Computed values

Calculations on the reaction MoOCl4 → MoOCl4(Cl)* (in which the surface's Si-Cl bond parts, with what it took from the surface in brackets) on α-cristobalite SiO2(101) with 4.9 Cl per nm² (1.63 nm² cell) with ωB97M-V//r2SCAN+rVV10 (remark: not checked against measurements) yield a reaction energy (from the separated reactants to the adsorbed products) of 0.26 eV.
With r2SCAN+rVV10, we obtain for the reaction Hf(NO3)4 → Hf(NO3)3* + NO3* at a full inhibitor layer of aniline (bound by aniline + OH* → C6H6N* + H2O; 4.2 per nm²) on amorphous HfO2 with 6.7 OH per nm² (1.19 nm² cell) (remark: not checked against measurements; a higher saddle may lie on the way; from a constrained structure, not a true saddle; one patch of a glass that a learned potential made) a transition-state energy (relative to the separated reactants) of 1.85 eV and a shift of the transition-state energy by the inhibitor (inhibited less uninhibited surface, each at its best site) of 4.13 eV.
With transition-state theory on rev-vdW-DF2//r2SCAN+rVV10, we obtain for MoCl5 adsorbed on a full inhibitor layer of (dimethylamino)trimethylsilane (bound by SiMe3(NMe2) → SiC3H9* + C2H6N*; 1.1 per nm²) on ruthenium (0001) surface with an ordered (2×2) oxygen adlayer in hcp hollows at 1/4 monolayer coverage (in-plane cell area 1.76 nm², pressure of the gas 10 Pa) (remark: not checked against measurements; the inhibitors move aside, over an unknown barrier; with estimated vibrations) a log10 of the equilibrium fractional coverage by the intact molecule, ignoring reactions (400 °C) of 0.0.
With transition-state theory on r2SCAN+rVV10, we obtain for (ethylcyclopentadienyl)(pyrrolyl)ruthenium adsorbed on a full inhibitor layer of butanethiol (bound by BuSH → C4H9S* + ½ H2; 5.6 per nm²) on bare TiN(100) (1.78 nm² cell, gas at 10 Pa) (remark: not checked against measurements; its electronic state is in doubt; the reference layer relaxed to a lower form; with estimated vibrations) a log10 of the equilibrium fractional coverage by the intact molecule, ignoring reactions (250 °C) of -10.6.
Calculations on the reaction [C4H9S]* + MoCl5 → Cl* + [C4H9S]MoCl4* at a full inhibitor layer of butanethiol (bound by BuSH → C4H9S* + ½ H2; 5.3 per nm²), less one molecule per cell, on W(110)-(2×1)-O (0.5 ML, threefold hollow sites) (A = 1.70 nm² per cell) with r2SCAN+rVV10 (remark: not checked against measurements; the reference layer relaxed to a lower form) yield a reaction energy (from the separated reactants to the adsorbed products) of -1.82 eV and a reaction energy (from the separated reactants to the separated products) of 0.31 eV.
Calculations on the reaction Ru(chd)(CO)3 → Ru(chd)(CO)2* + CO* (Ru(chd)(CO)3 = tricarbonyl(1,3-cyclohexadiene)ruthenium) at a full inhibitor layer of butanethiol (bound by BuSH → C4H9S* + ½ H2; 6.1 per nm²), less one molecule per cell, on bare (111) face of copper (A = 1.48 nm² per cell) with optB88-vdW//r2SCAN+rVV10 (remark: not checked against measurements) yield a transition-state energy (relative to the separated reactants) of 2.21 eV, an activation barrier (from the adsorbed state) of 3.01 eV, a shift of the transition-state energy by the inhibitor (inhibited less uninhibited surface, each at its best site) of 2.69 eV and a reaction energy (from the separated reactants to the adsorbed products) of 2.14 eV.